With r2SCAN meta-GGA, we obtain for O$_6$Rh$_2$Y (space group P-31m) a density of 5.91 g/cm³, an energy above competing phases of 94 meV/atom and a cohesive energy of 5.21 eV/atom. With r2SCAN+rVV10, we obtain for BaBiRb (space group P-62m) a bulk modulus of 19 GPa. Calculations on Ag$_3$CuGd$_2$Mg$_2$ (space group Pn-3m) with DFT (PBE) yield a volume of 21.4 Å³ per atom. Calculations on Co$_3$HgO$_6$ (space group C2/m) with r2SCAN+U yield a net moment of 0.00 μB per atom. With r2SCAN+U, we obtain for Fe2UO6 (space group P-31m) a largest atomic moment of 3.98 μB, a magnetisation of 0.00 T and a lead of parallel spins over the best other order of -10 meV per magnetic atom. Calculations on NaCu4S4 (space group P2/m) with r2SCAN meta-GGA yield a volume of 18.6 Å³ per atom. Calculations on CaClNiO$_2$ (space group Cmcm) with r2SCAN+U (remark: the magnetic order is undecided) yield a largest atomic moment of 0.94 μB, a magnetisation of 0.00 T and a lead of parallel spins over the best other order of -0.4 meV per magnetic atom. With DFT (PBE), we obtain for B$_6$BeTa$_2$ (space group P6/mmm) a volume of 8.7 Å³ per atom.